Simulation summary

## clean Si(001)-(2×1) surface, band of the antisymmetric deformation of SiH3 bonded to Ge (2 modes per cell) at the reacting site after the step SiH4(g) → SiH3* + H* (at neighbouring atoms of two dimers in one row (bare Ge and bare Ge)), 2.4 nm² cell
rev-vdW-DF2 results
remark: not checked against measurements; the product may have lower forms
infrared intensity per cell for polarization perpendicular to the surface: 1.2 km/mol

## hydroxylated (101) face of α-cristobalite SiO2 with 4.9 OH nm⁻² present as single silanols, band of the Ru-C stretch of CH bonded to two C and Ru (one mode per cell) at the reacting site after the step O-H* + RuCp2 → O-Ru(C5H5)* + CpH, 1.6 nm² cell
r2SCAN+rVV10 results
remark: not checked against measurements; the product may have lower forms; less sure, as it couples to atoms that were held
infrared intensity per cell for polarization perpendicular to the surface: 0.0 km/mol